Calculated properties

When the cubic CdSe(110)/monoclinic Al2O3(100) interface is calculated with r2SCAN+rVV10, the work of separation is 0.229 J/m², the shortest distance across is 3.05 Å and the interface dipole is 0.000136 eV.
When the BaZrO3(100)/Sr3As4(110) interface is calculated with r2SCAN+rVV10, the work of separation is 0.957 J/m², the shortest distance across is 2.54 Å and the interface dipole is -0.647 eV.
We ran DFT-r2SCAN on a CoZn/a-HfO2 gate stack (remark: a learned potential made the glass; this method failed a lab check: effective work function on HfO₂) and found that its effective work function is 3.82 eV.
When Pna21 BiInO3(010) on F-43m BeS(110) is calculated with r2SCAN+rVV10, the work of separation is 1.89 J/m², the shortest distance across is 1.55 Å and the interface dipole is -1.21 eV.